Simulation summary

Au4CuGa in Cmmm, (010) surface, 10.9 Å film by vdW-DF-C09 → work function φ 4.93 eV
Zr3Te in P4/mmm, (110) surface, 10.5 Å film by GGA-PBEsol → work function φ 3.88 eV